Computed values

We ran PBEsol ΔSCF on r2SCAN+rVV10 geometries on a surface Cu atom (bonded to 9 Cu, and to Ni of the adsorbate; level with the adsorbate-free surface's top heavy atom; one of 3 alike) beside the adsorbed product of the step Ni(CO)4 → Ni(CO)3* + CO* on adsorbate-free Cu(111) (θ = 1.14 nm⁻²) (remark: its lab check passed, but had no case like this; the product may have lower forms) and found that its core-level Cu 2p3/2 binding energy (from the Fermi level, calibrated to one measured line) is 932.63 eV and its core-level Cu 2p3/2 binding-energy shift (relative to the substrate's own line) is -0.18 eV.